Computed values

Formula & Symmetry & Case & Theory & Remark & Result \\
\hline
4H-SiC & P6$_3$mc & O at an interstitial site, energetically preferred configuration in each charge state & HSE06 & not checked against measurements & lowest principal value of the elastic dipole tensor for q = -2, E$_F$ = E$_{VBM}$ (positive = expansive) 11.0 eV; middle principal elastic dipole moment at charge -2, Fermi level at VBM (sign convention: positive expands the crystal) 11.0 eV; largest principal value of the elastic dipole tensor in charge state -2 with the Fermi level at the VBM (positive for lattice expansion) 21.8 eV \\
gas-phase reaction MoCpMe(CO)3 + SiH4 → MoCpH(CO)3 + SiH3Me & - & - & PBE0-D3(BJ) & - & absolute value of the TS imaginary frequency 157 cm⁻¹; Si-H distance of the breaking bond at the TS 1.952 angstrom; Mo-C distance of the breaking bond at the TS 2.361 angstrom; transition-state Mo-H bond length (bond being formed) 1.725 angstrom; transition-state C-Si bond length (bond being formed) 2.032 angstrom \\
non-polar orthorhombic (Pbcn) HfO2 with Ca on 3.12% of the cation sites, compensating vacancies on 1.56% of the O sites and uncompensated vacancies on 1.56% of the O sites & - & stress-free, one quasi-random Hf31CaO62 cell & r²SCAN & not checked against measurements & shortest edge length of the pseudo-cubic unit cell 4.916 angstrom; intermediate-length cell edge in the pseudocubic setting 5.225 angstrom; largest pseudocubic lattice parameter 5.727 angstrom \\
MoN & Pnma & interstitial Ru & PBEsol on r2SCAN geometries & not checked against measurements; the perfect host can distort, which makes this less sure & impurity formation energy of Ru with μ_Ru = E$_{bulk}$(Ru) 6.92 eV \\
gas-phase reaction [Zn(CF3)2]2 → 2 Zn(CF3)2 & - & - & ωB97M-V//PBE0-D3(BJ) & not checked against measurements; the dimer is a loose pair & dissociation enthalpy at 298 K 48.3 kJ/mol; ΔG$_{rxn}$ at 298 K and 1 bar 3 kJ/mol; ΔG$_{rxn}$ at 500 K and 1 bar -32 kJ/mol; ΔG$_{rxn}$ at 700 K and 1 bar -67 kJ/mol \\
interstitial F in amorphous InGaZnO4 & - & at a site where it rests at charge -1 as a fluoride ion, with F bonded to In at 2.08 Å, In at 2.15 Å, Fermi level at the conduction band minimum, against ½F2 & HISS & a learned potential made the glass; not checked against measurements; one site in one model & energy required to form the defect in charge state -1 -3.62 eV \\
Cl atom loss from gaseous SCl$_3$ to form SCl$_2$ & - & - & PBE0-D3(BJ)//ωB97X-D3(BJ) & not checked against measurements & ΔE$_{diss}$(0 K) 0.96 eV \\
amorphous phase of In-Ga-Zn-O with 5:1:6 cation stoichiometry & - & O atom (neighbours Zn at 1.94 Å (which has 5 O), In at 2.04 Å (6 O), In at 2.18 Å (4 O); 3.98 Å from the defect) at an O vacancy (charge 0; the missing O was bonded to 2 In, 1 Ga and 1 Zn; nearest metals Ga at 1.6 Å, In at 1.8 Å, Zn at 2.3 Å, In at 2.7 Å and In at 3.5 Å) & r²SCAN & such values missed their lab check; a learned potential made the glass & ¹⁷O quadrupolar coupling constant C_Q 3.76 MHz; quadrupolar asymmetry parameter η$_Q$ 0.68 \\